Simulation summary

## AgCd2InS4 (#31), temperature: 600, bands: hse06, carriers: holes, doping: 19
AMSET without the carriers' screening of phonons (r²SCAN's bands fitted to HSE06's, with spin-orbit coupling) results
AMSET thermopower at 600 K for 10¹⁹ cm⁻³ hole doping: 480 uV/K
p-type PF_max (AMSET, 600 K): 7.9 μW/(cm K²)
AMSET best-axis power factor S²σ at optimal hole doping at 600 K: 9.2 μW/(cm K²)
AMSET peak σS² along the most favorable axis divided by σS² along the least favorable axis at equal p-type doping and 600 K: 1.3
p-type zT_max at 600 K for an assumed κ_lat: 0.38

## AlTe (#194)
AMSET without the carriers' screening of phonons (r²SCAN's bands fitted to HSE06's, with spin-orbit coupling) results
AMSET thermopower at 600 K for 10¹⁹ cm⁻³ hole doping: 294 uV/K
polar optical phonon scattering rate of holes in the pure crystal at 600 K: 58.5 per ps

## Cd2GeSiP4 (#82), temperature: 600, bands: hse06, carriers: holes, doping: 19
AMSET without the carriers' screening of phonons (r²SCAN's bands fitted to HSE06's, without spin-orbit coupling) results
AMSET thermopower at 600 K for 10¹⁹ cm⁻³ hole doping: 395 uV/K
p-type PF_max (AMSET, 600 K): 29.2 μW/(cm K²)
AMSET best-axis power factor S²σ at optimal hole doping at 600 K: 29.3 μW/(cm K²)
AMSET peak σS² along the most favorable axis divided by σS² along the least favorable axis at equal p-type doping and 600 K: 1.0
p-type zT_max at 600 K for an assumed κ_lat: 0.86

## HgZn3Se4 (#31), temperature: 600, bands: hse06, carriers: holes, doping: 19
AMSET without the carriers' screening of phonons (r²SCAN's bands fitted to HSE06's, without spin-orbit coupling) results
AMSET thermopower at 600 K for 10¹⁹ cm⁻³ hole doping: 445 uV/K
p-type PF_max (AMSET, 600 K): 11.5 μW/(cm K²)
AMSET best-axis power factor S²σ at optimal hole doping at 600 K: 12.9 μW/(cm K²)
AMSET peak σS² along the most favorable axis divided by σS² along the least favorable axis at equal p-type doping and 600 K: 1.2
p-type zT_max at 600 K for an assumed κ_lat: 0.44

## CuCd2AlS4 (#82), temperature: 600, bands: hse06, carriers: holes, doping: 19
AMSET without the carriers' screening of phonons (r²SCAN's bands fitted to HSE06's, with spin-orbit coupling) results
AMSET thermopower at 600 K for 10¹⁹ cm⁻³ hole doping: 524 uV/K
p-type PF_max (AMSET, 600 K): 10.3 μW/(cm K²)
AMSET best-axis power factor S²σ at optimal hole doping at 600 K: 10.6 μW/(cm K²)
AMSET peak σS² along the most favorable axis divided by σS² along the least favorable axis at equal p-type doping and 600 K: 1.1
p-type zT_max at 600 K for an assumed κ_lat: 0.47

## CdSbP (#5)
AMSET without the carriers' screening of phonons (r²SCAN's bands fitted to HSE06's, with spin-orbit coupling) results
AMSET thermopower at 600 K for 10¹⁹ cm⁻³ hole doping: 326 uV/K
polar optical phonon scattering rate of holes in the pure crystal at 600 K: 46.6 per ps

## GaAlN2 (Pna21), temperature: 600, bands: hse06, carriers: holes, doping: 19
AMSET without the carriers' screening of phonons (r²SCAN's bands fitted to HSE06's, with spin-orbit coupling) results
AMSET thermopower at 600 K for 10¹⁹ cm⁻³ hole doping: 483 uV/K
p-type PF_max (AMSET, 600 K): 11.0 μW/(cm K²)
AMSET best-axis power factor S²σ at optimal hole doping at 600 K: 11.5 μW/(cm K²)
AMSET peak σS² along the most favorable axis divided by σS² along the least favorable axis at equal p-type doping and 600 K: 1.1
p-type zT_max at 600 K for an assumed κ_lat: 0.47

## Mg2HgZn2Se5 (Cmc21), temperature: 600, bands: hse06, carriers: holes, doping: 19
AMSET without the carriers' screening of phonons (r²SCAN's bands fitted to HSE06's, with spin-orbit coupling) results
AMSET thermopower at 600 K for 10¹⁹ cm⁻³ hole doping: 448 uV/K
p-type PF_max (AMSET, 600 K): 5.4 μW/(cm K²)
AMSET best-axis power factor S²σ at optimal hole doping at 600 K: 7.5 μW/(cm K²)
AMSET peak σS² along the most favorable axis divided by σS² along the least favorable axis at equal p-type doping and 600 K: 3.9
p-type zT_max at 600 K for an assumed κ_lat: 0.27

## Mg4TeSe2S (#115)
AMSET without the carriers' screening of phonons (r²SCAN's bands fitted to HSE06's, with spin-orbit coupling) results
AMSET thermopower at 600 K for 10¹⁹ cm⁻³ hole doping: 511 uV/K
polar optical phonon scattering rate of holes in the pure crystal at 600 K: 322.0 per ps
ratio of POP to total scattering rate for holes in the pristine crystal at T = 600 K: 75 %

## Hg3BeTe4 (#121), temperature: 600, bands: hse06, carriers: holes, doping: 19
AMSET without the carriers' screening of phonons (r²SCAN's bands fitted to HSE06's, with spin-orbit coupling) results
AMSET thermopower at 600 K for 10¹⁹ cm⁻³ hole doping: 343 uV/K
p-type PF_max (AMSET, 600 K): 12.5 μW/(cm K²)
AMSET best-axis power factor S²σ at optimal hole doping at 600 K: 12.7 μW/(cm K²)
AMSET peak σS² along the most favorable axis divided by σS² along the least favorable axis at equal p-type doping and 600 K: 1.0
p-type zT_max at 600 K for an assumed κ_lat: 0.49

## CuBe2GaTe4 (#82), temperature: 600, bands: hse06, carriers: holes, doping: 19
AMSET without the carriers' screening of phonons (r²SCAN's bands fitted to HSE06's, with spin-orbit coupling) results
AMSET thermopower at 600 K for 10¹⁹ cm⁻³ hole doping: 346 uV/K
p-type PF_max (AMSET, 600 K): 23.3 μW/(cm K²)
AMSET best-axis power factor S²σ at optimal hole doping at 600 K: 23.4 μW/(cm K²)
AMSET peak σS² along the most favorable axis divided by σS² along the least favorable axis at equal p-type doping and 600 K: 1.0
p-type zT_max at 600 K for an assumed κ_lat: 0.86

## Mg3Te2Se (#36), temperature: 600, bands: hse06, carriers: holes, doping: 19
AMSET without the carriers' screening of phonons (r²SCAN's bands fitted to HSE06's, with spin-orbit coupling) results
AMSET thermopower at 600 K for 10¹⁹ cm⁻³ hole doping: 470 uV/K
p-type PF_max (AMSET, 600 K): 5.1 μW/(cm K²)
AMSET best-axis power factor S²σ at optimal hole doping at 600 K: 8.3 μW/(cm K²)
AMSET peak σS² along the most favorable axis divided by σS² along the least favorable axis at equal p-type doping and 600 K: 3.2
p-type zT_max at 600 K for an assumed κ_lat: 0.26

## PbSb2Te4 (R-3m), temperature: 600, carriers: holes, doping: 19
AMSET, without screening, in r²SCAN with spin-orbit coupling results
AMSET thermopower at 600 K for 10¹⁹ cm⁻³ hole doping: 247 uV/K

## Cu2SiTe3 (Cc)
AMSET without the carriers' screening of phonons (r²SCAN's bands fitted to HSE06's, with spin-orbit coupling) results
AMSET thermopower at 600 K for 10¹⁹ cm⁻³ hole doping: 311 uV/K
polar optical phonon scattering rate of holes in the pure crystal at 600 K: 14.7 per ps
ratio of POP to total scattering rate for holes in the pristine crystal at T = 600 K: 82 %

## ScRhTe (#216), temperature: 600, bands: hse06, carriers: holes, doping: 19
AMSET without the carriers' screening of phonons (r²SCAN's bands fitted to HSE06's, with spin-orbit coupling) results
AMSET thermopower at 600 K for 10¹⁹ cm⁻³ hole doping: 308 uV/K
p-type PF_max (AMSET, 600 K): 30.9 μW/(cm K²)
AMSET best-axis power factor S²σ at optimal hole doping at 600 K: 30.9 μW/(cm K²)
AMSET peak σS² along the most favorable axis divided by σS² along the least favorable axis at equal p-type doping and 600 K: 1.0
p-type zT_max at 600 K for an assumed κ_lat: 0.86

## ScB3O6 (#5)
AMSET without the carriers' screening of phonons (r²SCAN's bands fitted to HSE06's, with spin-orbit coupling) results
AMSET thermopower at 600 K for 10¹⁹ cm⁻³ hole doping: 457 uV/K
polar optical phonon scattering rate of holes in the pure crystal at 600 K: 617.6 per ps
ratio of POP to total scattering rate for holes in the pristine crystal at T = 600 K: 86 %
AMSET peak σS² along the most favorable axis divided by σS² along the least favorable axis at equal p-type doping and 600 K: 2.4
electrical conductivity σ computed with AMSET for 10¹⁹ cm⁻³ hole doping at 600 K: 1 S/cm